formula & space group & method & bulk elastic modulus [GPa] \\
\hline
In2GaAs3 & I-4m2, tetragonal & r2SCAN & 61 \\
CsHoZnTe3 & Cmcm, orthorhombic & r2SCAN & 21 \\
CaY2Pd3Al3 & Amm2, orthorhombic & r²SCAN+rVV10 & 92 \\
Ti4As3 & I-43d, cubic & r²SCAN+rVV10 & 145 \\
Pt2Al3 & P-3m1, trigonal & r2SCAN & 169 \\
Zr4InN & P2/m & r2SCAN & 122 \\
LaIn4 & Cmmm & r2SCAN & 51 \\
BaScO3 & Pm-3m, cubic & r2SCAN & 127 \\
LaGaOSe2 & Pca21 & r2SCAN & 56 \\
Ga2AlN3 & Imm2, orthorhombic & r2SCAN & 201 \\
Gd3CuO6 & Amm2, orthorhombic & r²SCAN+U & 137 \\
La4N3H & R-3m, rhombohedral & r2SCAN & 88 \\
Fe9Co2 & C2/m, monoclinic & r2SCAN & 186 \\
Hg2BeTe3 & Cc & r²SCAN+rVV10 & 48 \\
titanium(III) oxyfluoride & P42/m, tetragonal & r2SCAN & 143 \\
natisite-type Li2TiGeO5 & - & r²SCAN+U & 103 \\